DFT results

tetragonal LiRh4InGa4(310) [P4/m] by r2SCAN+rVV10 -> work function Φ 4.45 eV
Hf2V2Si3 [P21/c], (110) surface by DFT (r2SCAN) -> work function Φ 4.25 eV
HfZr3N2 [P-3m1], (0001) surface by DFT (r2SCAN) -> work function Φ 4.36 eV
cubic AcS(100) [Fm-3m] by DFT (r2SCAN) -> work function Φ 1.74 eV
tetragonal Ag2PbBeS4(110) [I-4] by r2SCAN+rVV10 -> work function Φ 5.68 eV
W3Co2SiC [Fd-3m], (100) surface by DFT (r2SCAN) -> work function Φ 3.98 eV
hexagonal TaMoN2(10-11) [P6_3/mmc] by DFT (r2SCAN) -> work function Φ 4.34 eV
rhombohedral Hf2Zr5B4N4(01-18) [R-3m] by DFT (r2SCAN) -> work function Φ 3.45 eV